crystal	space group	system	method	shortest P-Cu interatomic distance [Å]	offset Δr(P) from the lattice site [Å]
Cu	Fm-3m, #225	substitutional Ta-P pair (both on Cu sites), 108-site supercell, pair separation 3.59 Å, lattice-site separation 3.57 Å, 4 common host neighbors	DFT-r2SCAN	2.53	0.00